Computed values

compound, space group, system, method, remark, result
NiCuIn4, P4/mmm, at 1.5 GPa, r²SCAN+SOC, -, volume 19.7 Å³/atom
MgZnIn4O8, F-43m, -1.5% uniaxial strain along [111], GGA-PBEsol, without LO-TO splitting, top optical phonon 584 cm-1
Sr2Pd3, Immm, -, GGA-PBEsol, -, volume 22.6 Å³/atom
rhombohedral Cs-K-Li-Bi compound CsKLiBi, "R3m, No. 160", -, SCAN+rVV10, -, energy of formation -0.45 eV/atom